Task: estimate the DFT (r2SCAN) result for PtRhHf₂ [Pmc2₁].
Answer: calculated electronic band gap 0.00 eV

Task: estimate the DFT (r2SCAN) result for Rh₂Cr₃N [P4₁32].
Answer: volume per atom 12.2 Å^3/atom

Q: What does r2SCAN+rVV10 give for OsClF₃ [P-1]?
A: The volume per atom is 16.5 Å^3/atom.

Q: What does DFT (r2SCAN) give for GaPtEu [Pnma]?
A: The Eu 5d projected DOS at the Fermi level (states/eV per Eu atom) is 0.64, the Eu 4f projected DOS at the Fermi level (states/eV per Eu atom) is 1.00, the Pt 5d projected DOS at the Fermi level (states/eV per Pt atom) is 0.30, the Ga 4s projected DOS at the Fermi level (states/eV per Ga atom) is 0.049 and the Ga 4p projected DOS at the Fermi level (states/eV per Ga atom) is 0.81.

Q: What does DFT (r2SCAN) give for monoclinic yttrium oxyhydroxide?
A: The mean Y Bader volume is 12.4 Å^3, the mean O Bader volume is 14.6 Å^3 and the mean H Bader volume is 2.5 Å^3.

Task: estimate the DFT (r2SCAN) result for ZnAuCaBa [Amm2].
Answer: Im ε_inter at ħω = 3 eV 5.4 and Im ε_inter at ħω = 5 eV 4.2

Task: estimate the DFT (r2SCAN) result for Th3Ni3Sn4 [I-43d] (remark: metallic, and in good metals electrons carry most of the heat).
Answer: Pugh's ductility index (B/G) 2.92, longitudinal speed of sound 3.85 km/s, v_t 1.87 km/s, average sound velocity 2.10 km/s, Debye temperature θ_D 221 K and κ_L,min 0.53 W/mK

Q: What does DFT (r2SCAN) give for Sc4Rh3Au [Pmmm]?
A: The closest Sc–Rh contact distance is 2.74 angstrom and the closest Sc–Au contact distance is 2.83 angstrom.

Q: What does r2SCAN+U give for NbCu₂NdSr₂O₈ [I4/mcm]?
A: The average Bader charge of Sr is 1.64 e, the average Bader charge of Nd is 2.18 e, the average Bader charge of Cu is 1.11 e, the average Bader charge of Nb is 2.86 e and the average Bader charge of O is -1.32 e.

Q: What does r2SCAN+U+rVV10 give for WICl₃ [C2/m]?
A: The per-atom electron population of the occupied W(5d) states is 4.3, the tungsten 5d band centre (filled states only, valence band top at zero) is -3.62 eV, the per-atom electron population of the occupied I(5p) states is 5.0, the iodine 5p band centre (filled states only, valence band top at zero) is -2.18 eV, the per-atom electron population of the occupied Cl(3p) states is 5.4 and the chlorine 3p band centre (filled states only, valence band top at zero) is -3.01 eV.

Task: estimate the r2SCAN+rVV10 result for CaK₆Cl₈ [Fm-3m].
Answer: closest Ca–Cl contact distance 2.75 angstrom and closest K–Cl contact distance 3.10 angstrom

Q: What does r2SCAN with spin–orbit coupling give for C₄H₉ClN₂ [C2/c]?
A: The r2SCAN+SOC band gap is 4.69 eV.

Q: What does DFT (r2SCAN) give for Sn₂CuNi₉ [P4/mmm]?
A: The per-atom electron population of the occupied Sn(5p) states is 3.0 and the tin 5p band centre (filled states only, Fermi level at zero) is -4.57 eV.

Task: estimate the DFT (r2SCAN) result for Ga₄NiCo₃ [P4/mmm].
Answer: enthalpy of formation -0.23 eV/atom

Task: estimate the DFT (r2SCAN) result for Y3In2Ga3O12 [Ia-3d].
Answer: closest Ga–O contact distance 1.85 angstrom, closest In–O contact distance 2.15 angstrom and closest Y–O contact distance 2.38 angstrom

Q: What does r2SCAN+rVV10 give for Cu₂K₂SeS [Amm2]?
A: The closest Cu–S contact distance is 2.15 angstrom, the closest Cu–Se contact distance is 2.27 angstrom, the closest K–S contact distance is 3.18 angstrom and the closest K–Se contact distance is 3.24 angstrom.

Q: What does DFT (r2SCAN) give for AlNi₆Zr₂ [P-3m1]?
A: The reflectance at 450 nm is 56 %, the reflectance at 550 nm is 60 %, the reflectance at 633 nm is 60 % and the reflectance at 650 nm is 61 %.

Task: estimate the r2SCAN+rVV10 result for UMgRb₂Te₄ [P2/m].
Answer: degree of spin polarization of the current 100 %

Q: What does hybrid DFT (HSE06) give for BiNiIn2S6 [P21/m]?
A: The calculated electronic band gap is 1.13 eV.

Task: estimate the r2SCAN+U+rVV10 result for MnRb₃Cl₇ [P4/mbm].
Answer: closest Mn–Cl contact distance 2.28 angstrom and closest Rb–Cl contact distance 3.28 angstrom

Task: estimate the hybrid DFT (HSE06) result for Sr₅GeSb₂ [Pnma].
Answer: calculated electronic band gap 0.86 eV

Q: What does DFT (r2SCAN) give for Mg8Zn2Al [Immm]?
A: The per-atom electron population of the occupied Zn(3d) states is 10, the zinc 3d band centre (filled states only, Fermi level at zero) is -7.57 eV, the per-atom electron population of the occupied Al(3p) states is 3.8 and the aluminum 3p band centre (filled states only, Fermi level at zero) is -2.56 eV.

Q: What does DFT (r2SCAN) give for In₄ZnPd₂ [R-3m]?
A: The C11 is 86.4 GPa, the C12 is 66.0 GPa, the C13 is 60.4 GPa, the C33 is 126 GPa, the C44 is 23.6 GPa and the C14 is -3.5 GPa.

Q: What does r2SCAN+rVV10 give for Th₅NiSe₄ [I4/m]?
A: The average Bader charge of Ni is -2.10 e, the average Bader charge of Th is 1.65 e and the average Bader charge of Se is -1.54 e.